DFT results

HSE06 predicts that Al on Ti's site in a stack of amorphous HfO<sub>2</sub> between TiN(111) electrodes with 5.2 more O per nm² (in the interfacial atomic layer of the electrode at interface 1, 3 N and 3 O nearest neighbours, areal density 8.6×10¹³ cm⁻²) (remark: one site in one model; run without spin; only its sign was checked against measurements) has a change in n-type Schottky barrier height, ΔSBH_n (positive with rising EWF) of -0.03 eV.

r2SCAN gives Si substituting for Mo in an amorphous Al<sub>2</sub>O<sub>3</sub> capacitor with Mo(110) electrodes and 6.2 additional O atoms per nm² (in the interfacial atomic layer of the electrode at interface 1, 6 Mo and 3 O nearest neighbours, areal density 8.9×10¹³ cm⁻²) (remark: one site in one model; only its sign was checked against measurements) a change in n-type Schottky barrier height, ΔSBH_n (positive with rising EWF) of 0.23 eV.

PBEsol predicts that interstitial H in a stack of monoclinic ZrO2(010) between TiN(001) electrodes (3.6 Å inside the electrode from interface 2, 9.2×10¹³ per cm²) (remark: one site in one model; the oxide holds a little charge at the Fermi level; only its sign was checked against measurements) has a change in n-type Schottky barrier height, ΔSBH_n (positive with rising EWF) of 0.02 eV.

r2SCAN gives TaN(001)/a-HfO<sub>2</sub>/TaN(001) stack with 4.8 excess O nm⁻² and an interstitial H (interface 1, 1.8 Å from the electrode's surface plane, 8.0×10¹³ /cm²) (remark: one site in one model; only its sign was checked against measurements) a change in n-type Schottky barrier height, ΔSBH_n (positive with rising EWF) of 0.06 eV.